{"formula": "rhombohedral CdSi2", "sg": "R-3m", "xc": "PBE", "electronic DOS in a window of about ±0.2 eV centered on the Fermi energy [states/eV per atom]": 0.280, "average v_F [10⁵ m/s]": 11.28}
{"formula": "tetragonal CoVTaSc", "sg": "P4mm", "case": "in the unit cell of ScTaMnCo", "xc": "PBEsol", "electronic DOS in a window of about ±0.2 eV centered on the Fermi energy [states/eV per atom]": 1.251, "average v_F [10⁵ m/s]": 2.295, "spin polarization near the Fermi level [%]": -15.96, "largest on-site spin moment [Bohr magnetons]": 0.749}
{"formula": "tetragonal SnCu2O4", "sg": "I-42m", "xc": "PBEsol", "electronic DOS in a window of about ±0.2 eV centered on the Fermi energy [states/eV per atom]": 0.333}
{"formula": "trigonal PtCoRuSi6", "sg": "P3m1", "xc": "r2SCAN", "electronic DOS in a window of about ±0.2 eV centered on the Fermi energy [states/eV per atom]": 0.331}